ordered Sn0.5Ge0.5Se (No. 166), (11-20)-plane biaxial strain: +3% | PET-OMat-S (machine-learned potential) | ΔE vs. the undeformed cell: 12.84 meV per atom | mean in-plane stress σ∥ (positive = tensile): 2.625 GPa
Fe2CoNi5 (P4/mmm) | PET-OMat-S (machine-learned potential) | Hill-averaged shear modulus GH: 95.29 GPa | VRH Young's modulus: 242.5 GPa | elastic tensor component C11: 352.1 GPa | elastic tensor component C12: 53.08 GPa | elastic tensor component C13: 131.8 GPa | elastic tensor component C33: 262.8 GPa
SiGe (P63/mmc), +2.4% uniaxial strain along [11-20], other dimensions held | GGA-PBEsol | average nearest-neighbor distance: 2.383 Å | shortest Ge nearest-neighbour distance: 2.415 Å | maximum first-shell bond length around germanium: 2.488 Å
GaAlIn2O6 (No. 8), (001)-plane biaxial strain: +0.8% | PET-OMAD-S (machine-learned potential) | V/N: 11.6 A^3/atom
Mg4AlSb (R-3m) | GGA-PBEsol | crystallographic density Dx: 2.722 g/cm^3 | average nearest-neighbor distance: 2.804 Å | a: 4.688 Å | cell length c: 23.65 Å | average Al-site bond length (8 nearest neighbors): 2.804 Å
Mo3WSeTe7, two-dimensional crystal, in-plane εxx = εyy = +1% | PET-OMat-S (machine-learned potential) | ΔE vs. the undeformed cell: 1.870 meV per atom | mean in-plane stress (σxx + σyy)/2 (negative in compression): 1.612 N/m
ordered CdSe0.25Te0.75 (No. 156), (0001)-plane biaxial strain: +2% | r²SCAN | orientationally averaged effective hole mass (harmonic average): 0.237 m0 | ΔE vs. the undeformed cell: 5.339 meV per atom | mean in-plane stress σ∥ (positive = tensile): 1.390 GPa
SnTi2Ba3O9 (No. 65), (001)-plane biaxial strain: +1% | GGA-PBE | a: 5.827 Å | b: 17.48 Å | cell length c: 4.068 Å | crystallographic density Dx: 6.174 g/cm^3 | average nearest-neighbor distance: 2.185 Å | shortest O nearest-neighbour distance: 2.002 Å